Simulation summary

Within HSE06, tellurium substituting for sulfur (Te_{S}) in 1T-HfS₂ is found to have a trap level Et − Ev (0/4+) of 0.37 eV and a trap depth Ec − Et (0/4+) of 1.49 eV.

Within HISS, the vacancy-carbon pair (Vac_{O}–C_{O}) in alpha-quartz O₂Si (net spin moment: 1 μB for charge +3, 0 μB for charge +2, metastable defect configuration for charge +2) (remark: one charge is never the lowest (negative U); a lower electronic state was found; the pair isn't bound at some charges; an unsure charge correction; this method missed its lab check) is found to have a trap level Et − Ev (2+/3+) of 3.01 eV and a trap depth Ec − Et (2+/3+) of 5.96 eV.

Within r2SCAN, titanium substituting for hafnium (Ti_{Hf}) in hafnon (HfO₄Si) (spin magnetic moments of 1 and 2 μB in charge states -1 and -2, respectively) (remark: this method missed its lab check) is found to have a trap level Et − Ev (2-/1-) of 5.58 eV and a trap depth Ec − Et (2-/1-) of 0.41 eV.

The silicon-beryllium pair (Si_{Al}–Be_{Al}) in wurtzite AlN in P6₃mc, #186 (lowest-energy configuration for each charge state) was studied in HSE06 (remark: its two charges lie on unlike sites or axes; not checked against measurements), where its trap level Et − Ev (0/1+) equals 0.45 eV, its pressure coefficient of the energy separation from the VBM up to the (+1/0) level equals -17 meV/GPa and its rate of change with pressure of EC − ET for the (+1/0) level equals 61 meV/GPa.

The sulfur-manganese pair (S_{N}–Mn_{Ga}) in wurtzite GaN in P6₃mc, #186 (lowest-energy configuration for each charge state) was studied in r2SCAN (remark: its two charges lie on unlike sites or axes; not checked against measurements), where its trap level Et − Ev (0/1+) equals 1.06 eV, its pressure coefficient of the energy separation from the VBM up to the (+1/0) level equals 10 meV/GPa and its rate of change with pressure of EC − ET for the (+1/0) level equals 26 meV/GPa.

An interstitial palladium atom (Pdᵢ) in ordered Hf₀.₅Zr₀.₅O₂ in Cmmm, #65 was studied in r²SCAN with HSE06 band edges (remark: a lower state may be missing; less sure for a partly filled d or f shell; an unsure finite-size correction; the host's gap may be too narrow), where its trap level Et − Ev (3+/4+) equals 1.38 eV and its trap depth Ec − Et (3+/4+) equals 3.91 eV.

Within HSE06, a single Nb atom adsorbed on a suspended 2H-WS₂ monolayer (remark: a charge is only barely stable; such values missed their lab check) is found to have a trap level Et − Ev (1+/2+) of 0.01 eV, a trap depth Ec − Et (1+/2+) of 2.35 eV and an ε(+2/+1) vs. vacuum of -6.10 eV.

Within HISS, the hydrogen-titanium pair (Hᵢ–Ti_{Si}) in β-N₄Si₃ in P6₃/m, #176 (net spin moment: 1 μB for charge 0, 0 μB for charge -1, metastable defect configuration for charge 0) (remark: this method missed its lab check) is found to have a trap level Et − Ev (1-/0) of 2.84 eV and a trap depth Ec − Et (1-/0) of 3.78 eV.

Iodine substituting for phosphorus (I_{P}) in zinc blende AlP in F4̄3m, #216 was studied in DD-RSH-CAM (remark: a charge may not be stable), where its trap level Et − Ev (1+/2+) equals 1.99 eV, its trap depth Ec − Et (1+/2+) equals 0.50 eV, its trap level Et − Ev (0/1+) equals 2.21 eV and its trap depth Ec − Et (0/1+) equals 0.28 eV.

Iron substituting for aluminum (Fe_{Al}) in rhombohedral AlLaO₃ in R3̄c, #167 (spin magnetic moments of 4 and 5 μB in charge states +1 and 0, respectively) was studied in r2SCAN (remark: this method missed its lab check), where its trap level Et − Ev (0/1+) equals 0.91 eV and its trap depth Ec − Et (0/1+) equals 3.48 eV.

The phosphorus-beryllium pair (P_{Si}–Be_{Si}) in 4H-CSi in P6₃mc, #186 (lowest-energy configuration for each charge state) was studied in HSE06 (remark: not checked against measurements), where its trap level Et − Ev (1-/0) equals 0.78 eV, its pressure coefficient of the energy separation from the VBM up to the (0/-1) level equals -4 meV/GPa and its rate of change with pressure of EC − ET for the (0/-1) level equals 7 meV/GPa.

Zinc incorporated on the boron sublattice in c-BN (total magnetic moment 2 μB for q = +1 and 1 μB for q = 0) was studied in r2SCAN (remark: one charge would lose its carrier to a band; depends on the cell's size; this method missed its lab check), where its trap level Et − Ev (0/1+) equals -0.02 eV and its trap depth Ec − Et (0/1+) equals 5.01 eV.

Platinum substituting for aluminum (Pt_{Al}) in cubic ordered AlSb₀.₇₅As₀.₂₅ in P4̄3m, #215 (ordered phase of the alloy) was studied in DD-RSH-CAM (remark: spin-orbit coupling matters here, and is left out; less sure for a partly filled d or f shell), where its trap level Et − Ev (0/1+) equals 0.38 eV, its trap depth Ec − Et (0/1+) equals 1.09 eV, its trap level Et − Ev (1-/0) equals 0.76 eV and its trap depth Ec − Et (1-/0) equals 0.72 eV.

Within r²SCAN with HSE06 band edges, B on As's site in Ga7AlAs8 in F-43m (an ordered alloy, on the 16e site with 4 Ga neighbours at a mean 2.46 Å) (remark: spin-orbit coupling matters here, and is left out) is found to have a trap level Et − Ev (2-/0) of 0.24 eV and a trap depth Ec − Et (2-/0) of 1.25 eV.

Within r2SCAN, the niobium-indium pair (Nb_{Hf}–In_{Hf}) in baddeleyite-type HfO₂ (net spin moment: 1 μB for charge -1, 2 μB for charge -2, metastable defect configuration for charge -1) (remark: the pair isn't bound at some charges; this method missed its lab check) is found to have a trap level Et − Ev (2-/1-) of 4.00 eV and a trap depth Ec − Et (2-/1-) of 0.59 eV.

Na on Al's site in InAl3As4 in P-43m (an ordered alloy) was studied in DD-RSH-CAM (remark: not converged with the cell's size), where its trap level Et − Ev (1-/0) equals 0.60 eV, its trap depth Ec − Et (1-/0) equals 1.66 eV, its trap level Et − Ev (2-/1-) equals 0.91 eV and its trap depth Ec − Et (2-/1-) equals 1.34 eV.

Within HSE06 on r²SCAN geometries, silver interstitial in amorphous AlN (ensemble mean over amorphous models, lowest-energy site in each) (remark: not checked against measurements; a learned potential made the glass) is found to have a trap level Et − Ev (1-/1+) of 2.44 eV.

Within DD-r²SCAN, the beryllium-arsenic pair (Be_{Ga}–As_{Ga}) in zinc blende AsGa (lowest-energy configuration for each charge state) is found to have a trap level Et − Ev (1-/0) of 1.05 eV, a pressure coefficient of the energy separation from the VBM up to the (0/-1) level of 22 meV/GPa and a rate of change with pressure of EC − ET for the (0/-1) level of 92 meV/GPa.

Barium substituting for aluminum (Ba_{Al}) in yttrium aluminum garnet (Al₅O₁₂Y₃) (at the 24d position, 4 × O at ⟨d⟩ = 1.77 Å) was studied in DD-RSH-CAM (remark: the host's gap may be too wide; this method missed its lab check), where its trap level Et − Ev (1-/1+) equals 3.20 eV and its trap depth Ec − Et (1-/1+) equals 4.88 eV.

Within r²SCAN with HSE06 band edges, Ru on Bi's site in Aurivillius-phase SrBi2Ta2O9 in Cmc21 (remark: less sure for a partly filled d or f shell; a charge may not be stable; the host's gap is unsure) is found to have a trap level Et − Ev (3+/4+) of 1.16 eV, a trap depth Ec − Et (3+/4+) of 2.61 eV, a trap level Et − Ev (2+/3+) of 1.35 eV and a trap depth Ec − Et (2+/3+) of 2.42 eV.

Within HISS, Mg on Sc's site in cubic Sc2O3 in Ia-3 (on the Sc site with 6 O neighbours at a mean 2.12 Å, net spin 1 μB at charge 0 and 0 μB at charge -1, in a metastable form at charge -1) (remark: the same atoms are lower as another defect; this method missed its lab check) is found to have a trap level Et − Ev (1-/0) of 1.32 eV and a trap depth Ec − Et (1-/0) of 5.33 eV.

Within HSE06, an interstitial arsenic atom (Asᵢ) in rhombohedral Sb₂Te₃ in R3̄m, #166 (remark: an unsure finite-size correction; a lower state may be missing; spin-orbit coupling matters here, and is left out; a charge may not be stable; this method missed its lab check) is found to have a trap level Et − Ev (1-/3+) of 0.13 eV and a trap depth Ec − Et (1-/3+) of 0.34 eV.

Within DD-r²SCAN, Sn on Zn's site in ZnTe in F-43m (in its lowest form at each charge) (remark: not checked against measurements) is found to have a trap level Et − Ev (0/1+) of 1.15 eV, a pressure coefficient of the energy separation from the VBM up to the (+1/0) level of 19 meV/GPa and a rate of change with pressure of EC − ET for the (+1/0) level of 87 meV/GPa.

Within HSE06, oxygen substituting for tellurium (O_{Te}) in cubic ordered Mg₀.₇₅Cd₀.₂₅Te in P4̄3m, #215 (ordered phase of the alloy) (remark: spin-orbit coupling matters here, and is left out; a charge may not be stable; the host's gap may be too narrow) is found to have a trap level Et − Ev (1-/0) of 2.61 eV, a trap depth Ec − Et (1-/0) of 0.15 eV, a trap level Et − Ev (2-/1-) of 2.64 eV and a trap depth Ec − Et (2-/1-) of 0.12 eV.